First-principles data

[DFT-r2SCAN] TiMn6Si6 (space group No. 191): modulus of the manganese nuclear quadrupole coupling e²Qq/h = 53.8 MHz, highest nuclear quadrupole resonance frequency of manganese = 15.8 MHz
[DFT-r2SCAN] SrNi2Rh (space group No. 166): modulus of the nickel nuclear quadrupole coupling e²Qq/h = 3.99 MHz, highest nuclear quadrupole resonance frequency of nickel = 2.00 MHz, rhodium electric field gradient (V_zz) = -2.89 ×10²¹ V/m², EFG asymmetry parameter η at the Rh site = 0.00
[DFT-r2SCAN] ErCoGa (space group Pnma): modulus of the gallium nuclear quadrupole coupling e²Qq/h = 20.7 MHz, highest nuclear quadrupole resonance frequency of gallium = 10.4 MHz
[r2SCAN+rVV10] C8H8N2Br2 (space group No. 12): modulus of the bromine nuclear quadrupole coupling e²Qq/h = 587 MHz, highest nuclear quadrupole resonance frequency of bromine = 294 MHz
[r2SCAN+rVV10] C17H15NO (space group P-1): modulus of the nitrogen nuclear quadrupole coupling e²Qq/h = 2.74 MHz, highest nuclear quadrupole resonance frequency of nitrogen = 2.32 MHz
[DFT-r2SCAN] Sr2Pd4GaSn3 (space group No. 115): modulus of the gallium nuclear quadrupole coupling e²Qq/h = 6.37 MHz, highest nuclear quadrupole resonance frequency of gallium = 3.19 MHz
[r2SCAN+rVV10] C7H6INO4S (space group No. 14): modulus of the sulfur nuclear quadrupole coupling e²Qq/h = 7.88 MHz, highest nuclear quadrupole resonance frequency of sulfur = 4.03 MHz, iodine electric field gradient (V_zz) = 189 ×10²¹ V/m², EFG asymmetry parameter η at the I site = 0.02, modulus of the iodine nuclear quadrupole coupling e²Qq/h = 3146 MHz, highest nuclear quadrupole resonance frequency of iodine = 944 MHz
[DFT-r2SCAN] Sc2HfS5 (space group No. 63): modulus of the hafnium nuclear quadrupole coupling e²Qq/h = 1048 MHz, highest nuclear quadrupole resonance frequency of hafnium = 214 MHz
[DFT-r2SCAN] ScAl2Ge (space group I4/mmm): modulus of the aluminum nuclear quadrupole coupling e²Qq/h = 0.971 MHz, highest nuclear quadrupole resonance frequency of aluminum = 0.291 MHz, germanium electric field gradient (V_zz) = 16.9 ×10²¹ V/m², EFG asymmetry parameter η at the Ge site = 0.00, modulus of the germanium nuclear quadrupole coupling e²Qq/h = 80.2 MHz, highest nuclear quadrupole resonance frequency of germanium = 13.4 MHz
[DFT-r2SCAN] La3Rh2In3Ge (space group P-62m): modulus of the germanium nuclear quadrupole coupling e²Qq/h = 18.2 MHz, highest nuclear quadrupole resonance frequency of germanium = 3.03 MHz
[r2SCAN+U] Sr2CrMoO6 (space group No. 12): modulus of the chromium nuclear quadrupole coupling e²Qq/h = 4.52 MHz, highest nuclear quadrupole resonance frequency of chromium = 2.26 MHz, molybdenum electric field gradient (V_zz) = 6.69 ×10²¹ V/m², EFG asymmetry parameter η at the Mo site = 0.13, modulus of the molybdenum nuclear quadrupole coupling e²Qq/h = 3.56 MHz, highest nuclear quadrupole resonance frequency of molybdenum = 1.06 MHz
[DFT-r2SCAN] BiCuSCl2 (space group No. 63): modulus of the copper nuclear quadrupole coupling e²Qq/h = 35.4 MHz, highest nuclear quadrupole resonance frequency of copper = 17.7 MHz, sulfur electric field gradient (V_zz) = -6.32 ×10²¹ V/m², EFG asymmetry parameter η at the S site = 0.38, modulus of the sulfur nuclear quadrupole coupling e²Qq/h = 10.6 MHz, highest nuclear quadrupole resonance frequency of sulfur = 5.43 MHz
[DFT-r2SCAN] SrPtNpO6 (space group No. 163): modulus of the oxygen nuclear quadrupole coupling e²Qq/h = 6.70 MHz, highest nuclear quadrupole resonance frequency of oxygen = 1.95 MHz
[r2SCAN+rVV10] C13H14BClN4O4 (space group No. 2): modulus of the chlorine nuclear quadrupole coupling e²Qq/h = 67.9 MHz, highest nuclear quadrupole resonance frequency of chlorine = 34.1 MHz
[r2SCAN+rVV10] Mg2Al2Te5 (space group P-3m1): modulus of the aluminum nuclear quadrupole coupling e²Qq/h = 7.09 MHz, highest nuclear quadrupole resonance frequency of aluminum = 2.13 MHz
[DFT-r2SCAN] CaLaRhCu (space group Amm2): modulus of the lanthanum nuclear quadrupole coupling e²Qq/h = 14.5 MHz, highest nuclear quadrupole resonance frequency of lanthanum = 3.10 MHz, rhodium electric field gradient (V_zz) = -7.00 ×10²¹ V/m², EFG asymmetry parameter η at the Rh site = 0.76, copper electric field gradient (V_zz) = 4.13 ×10²¹ V/m², EFG asymmetry parameter η at the Cu site = 0.93
[r2SCAN+rVV10] La2GeAs (space group Cmcm): modulus of the arsenic nuclear quadrupole coupling e²Qq/h = 12.3 MHz, highest nuclear quadrupole resonance frequency of arsenic = 6.18 MHz
[DFT-r2SCAN] HfNbSi (space group No. 139): modulus of the niobium nuclear quadrupole coupling e²Qq/h = 20.1 MHz, highest nuclear quadrupole resonance frequency of niobium = 3.19 MHz, silicon electric field gradient (V_zz) = -0.88 ×10²¹ V/m², EFG asymmetry parameter η at the Si site = 0.00
[DFT-r2SCAN] Li4Sr3Ge2N6 (space group C2/m): modulus of the germanium nuclear quadrupole coupling e²Qq/h = 48.2 MHz, highest nuclear quadrupole resonance frequency of germanium = 7.43 MHz
[DFT-r2SCAN] NaBaB9O15 (space group No. 161): modulus of the barium nuclear quadrupole coupling e²Qq/h = 82.8 MHz, highest nuclear quadrupole resonance frequency of barium = 41.4 MHz
[r2SCAN+rVV10] C8H4BrNO3 (space group No. 33): modulus of the bromine nuclear quadrupole coupling e²Qq/h = 567 MHz, highest nuclear quadrupole resonance frequency of bromine = 284 MHz
[DFT-r2SCAN] MgInAl2 (space group No. 99): modulus of the indium nuclear quadrupole coupling e²Qq/h = 24.4 MHz, highest nuclear quadrupole resonance frequency of indium = 4.07 MHz
[DFT-r2SCAN] ZrMnAl5 (space group No. 123): modulus of the manganese nuclear quadrupole coupling e²Qq/h = 16.7 MHz, highest nuclear quadrupole resonance frequency of manganese = 5.01 MHz
[r2SCAN+rVV10] Cs2PaBr5Cl (space group No. 107): modulus of the chlorine nuclear quadrupole coupling e²Qq/h = 1.83 MHz, highest nuclear quadrupole resonance frequency of chlorine = 0.915 MHz
[DFT-r2SCAN] Ca2InGa2 (space group No. 65): modulus of the indium nuclear quadrupole coupling e²Qq/h = 70.8 MHz, highest nuclear quadrupole resonance frequency of indium = 11.8 MHz, gallium electric field gradient (V_zz) = -6.65 ×10²¹ V/m², EFG asymmetry parameter η at the Ga site = 0.96, modulus of the gallium nuclear quadrupole coupling e²Qq/h = 27.5 MHz, highest nuclear quadrupole resonance frequency of gallium = 15.7 MHz
[r2SCAN+rVV10] La5In2Bi2 (space group Cmce): modulus of the bismuth nuclear quadrupole coupling e²Qq/h = 99.9 MHz, highest nuclear quadrupole resonance frequency of bismuth = 16.1 MHz
[DFT-r2SCAN] BaNbO2N (space group No. 99): modulus of the niobium nuclear quadrupole coupling e²Qq/h = 11.5 MHz, highest nuclear quadrupole resonance frequency of niobium = 1.92 MHz, oxygen electric field gradient (V_zz) = 2.68 ×10²¹ V/m², EFG asymmetry parameter η at the O site = 0.92, modulus of the oxygen nuclear quadrupole coupling e²Qq/h = 1.66 MHz, highest nuclear quadrupole resonance frequency of oxygen = 0.444 MHz
[DFT-r2SCAN] Ti2NiPtGa2 (space group No. 187): modulus of the nickel nuclear quadrupole coupling e²Qq/h = 9.09 MHz, highest nuclear quadrupole resonance frequency of nickel = 4.55 MHz
[r2SCAN+rVV10] CaHfBi2 (space group R3m): modulus of the hafnium nuclear quadrupole coupling e²Qq/h = 627 MHz, highest nuclear quadrupole resonance frequency of hafnium = 134 MHz
[DFT-r2SCAN] La2Pd3Zn4Ga (space group No. 115): modulus of the gallium nuclear quadrupole coupling e²Qq/h = 23.7 MHz, highest nuclear quadrupole resonance frequency of gallium = 11.8 MHz
[r2SCAN+rVV10] Cs2KAlSb2 (space group No. 72): modulus of the potassium nuclear quadrupole coupling e²Qq/h = 4.04 MHz, highest nuclear quadrupole resonance frequency of potassium = 2.25 MHz, aluminum electric field gradient (V_zz) = 0.098 ×10²¹ V/m², EFG asymmetry parameter η at the Al site = 0.40, modulus of the aluminum nuclear quadrupole coupling e²Qq/h = 0.347 MHz, highest nuclear quadrupole resonance frequency of aluminum = 0.101 MHz
[r2SCAN+U] KCeTiO4 (space group No. 129): modulus of the titanium nuclear quadrupole coupling e²Qq/h = 6.65 MHz, highest nuclear quadrupole resonance frequency of titanium = 1.42 MHz